P₂Te₄O₁₃ in P2₁/c, monoclinic by r2SCAN+rVV10 → hole mass (at 24° from the normal to the bc plane) 1.8 m_e, hole mass (along b) 2.4 m_e, hole mass (at 4° from [10−1]) 6.6 m_e
potassium ytterbium double tungstate (KYbW₂O₈) in C2/c, monoclinic by DFT-r2SCAN → hole mass (at 8° from the normal to the bc plane) 5.8 m_e, hole mass (along b) 9.0 m_e, hole mass (at 8° from c) 9.9 m_e
SnIn₂MgAs₄ in I4̄2m, tetragonal by r2SCAN+rVV10 → hole mass (in the ab plane) 0.50 m_e, hole mass (along c) 0.48 m_e
OsRb₂OCl₅ in I4mm, tetragonal by r2SCAN+rVV10 → hole mass (along c) 38 m_e
C₁₄H₁₉IN₂ in P1̄, triclinic by r2SCAN+rVV10 → hole mass (at 16° from the normal to the ac plane) 15 m_e, hole mass (at 20° from a) 25 m_e, hole mass (at 21° from c) 34 m_e
C₁₁H₈Cl₄N₃ORe in P1̄, triclinic by r2SCAN+rVV10 → hole mass (at 25° from [110]) 5.0 m_e, hole mass (at 20° from [1−1−1]) 11 m_e, hole mass (at 20° from [01−1]) 42 m_e
C₆H₁₉N₄O₇P in P2₁, monoclinic by r2SCAN+rVV10 → hole mass (along b) 16 m_e, hole mass (along c) 19 m_e
kurnakovite (MgB₃O₃(OH)₅·5H₂O) by r2SCAN+rVV10 → hole mass (at 3° from a) 4.9 m_e
Pa₂InK₃Te₆ in C2/m, monoclinic by r2SCAN+rVV10 → hole mass (at 2° from the normal to the ab plane) 1.1 m_e, hole mass (along b) 2.7 m_e, hole mass (at 2° from a) 4.3 m_e
VO2 in C2/c by r2SCAN+U → hole mass (at 13° from [10−1]) 1.8 m_e, hole mass (at 19° from [101]) 3.5 m_e, hole mass (along b) 6.1 m_e
C₂₆H₃₁NO₃ in P1, triclinic by r2SCAN+rVV10 → hole mass (at 7° from a) 12 m_e, hole mass (at 11° from [01−1]) 49 m_e
strontium tantalum oxynitride (SrTaO₂N) in Pc, monoclinic by DFT-r2SCAN → hole mass (at 25° from [101]) 0.77 m_e, hole mass (along b) 2.3 m_e, hole mass (at 10° from [10−1]) 5.6 m_e
LiGdCl4 in I41/a by DFT-r2SCAN → hole mass (in the ab plane) 6.8 m_e, hole mass (along c) 1.5 m_e
BaTiV2O8 in C2/m by DFT-r2SCAN → hole mass (along b) 1.4 m_e, hole mass (at 12° from [10−1]) 4.2 m_e, hole mass (at 20° from [101]) 12 m_e
Na6P4O10·4H2O in P-1 by DFT-r2SCAN → hole mass (at 2° from c) 2.6 m_e, hole mass (at 17° from [110]) 13 m_e
V₂PdO₆ in C2/m, monoclinic by DFT-r2SCAN → hole mass (at 23° from the normal to the ab plane) 3.1 m_e, hole mass (along b) 3.1 m_e, hole mass (at 5° from [10−1]) 24 m_e